Computed values

At the HSE06 level, NaIF2 (space group P63/mmc) shows a computed E_gap of 1.86 eV.
At the PBEsol+U level, Hf2Ti2O (space group P4/mmm) shows a computed E_gap of 0.00 eV.
At the PET-OMat-S (machine-learned potential) level, MgZn2Se3 (space group I-4m2) (-3% biaxial strain in the (001) plane, other dimensions held) shows an E_strain of 16.80 meV/atom and a direction-averaged in-plane stress σip (positive for tension) of -3.867 GPa.
At the HSE06 level, Cs5CuSbAs (space group R3m) shows an electron effective mass m* of 0.21 m₀.